r2SCAN, for the best-conducting or the mean polarisation run on Cs2Li2As in I4/mmm finished: photon energy at which transitions between bands give an ε2 of 1 for the best-conducting or the mean polarisation = 1.32 eV, energy of the lowest plasmon for the best-conducting or the mean polarisation = 0.94 eV
r2SCAN, for the best-conducting or the mean polarisation run on Sc₃HfN₄ in Cmmm finished: photon energy at which transitions between bands give an ε2 of 1 for the best-conducting or the mean polarisation = 0.55 eV, energy of the lowest plasmon for the best-conducting or the mean polarisation = 1.86 eV